Computed values

InAlSb2 [#8], +0.5% biaxial strain in the (100) plane | DFT-PBE | cell volume per atom 26.1 Å^3/atom